First-principles data

| crystal | system | theory | remark | result |
|---|---|---|---|---|
| a 5-atom Sn cluster on β-Si3N4(10-10) with 4.5 NH2 and 4.5 NH per nm² | lowest heaped or upright form | r2SCAN+rVV10 | - | shortest intracluster Sn–Sn distance 2.82 Å; shortest bond length to surface N 2.37 Å; sum of the Bader charges of the cluster atoms -0.09 e; cluster net spin magnetic moment from Hirshfeld analysis 0.0 μB; adhesion energy of the cluster to the support, without cluster relaxation energy (positive = attractive) 2.09 eV |
| 6-atom Sn nanocluster on the (101) face of α-cristobalite SiO2 carrying 2.4 Me3SiO groups/nm² and 2.4 OH groups/nm² | lowest heaped or upright form | r2SCAN+rVV10 | may include a change of the surface itself | shortest intracluster Sn–Sn distance 2.86 Å; shortest bond length to surface H 3.13 Å; sum of the Bader charges of the cluster atoms 0.10 e; cluster net spin magnetic moment from Hirshfeld analysis 0.0 μB; adhesion energy of the cluster to the support, without cluster relaxation energy (positive = attractive) 0.49 eV |
| 5-atom tin nucleus on the clean TaC(100) surface | lowest flat-lying form | r2SCAN+rVV10 | - | shortest intracluster Sn–Sn distance 3.20 Å; shortest bond length to surface C 2.25 Å; sum of the Bader charges of the cluster atoms 0.83 e; cluster net spin magnetic moment from Hirshfeld analysis 0.0 μB; adhesion energy of the cluster to the support, without cluster relaxation energy (positive = attractive) 10.38 eV |
| monolayer MoTe2 with an adsorbed Sn_3 cluster | lowest flat-lying form | r2SCAN+rVV10 | - | shortest intracluster Sn–Sn distance 3.00 Å; shortest bond length to surface Te 2.88 Å; sum of the Bader charges of the cluster atoms 0.17 e; cluster net spin magnetic moment from Hirshfeld analysis 0.0 μB; adhesion energy of the cluster to the support, without cluster relaxation energy (positive = attractive) 1.61 eV |
| cluster of 3 tin atoms on an octahedrally coordinated (1T) HfS2 monolayer | lowest heaped or upright form | r2SCAN+rVV10 | - | shortest intracluster Sn–Sn distance 2.68 Å; shortest bond length to surface S 2.73 Å; sum of the Bader charges of the cluster atoms 0.55 e; cluster net spin magnetic moment from Hirshfeld analysis 0.0 μB; adhesion energy of the cluster to the support, without cluster relaxation energy (positive = attractive) 1.08 eV |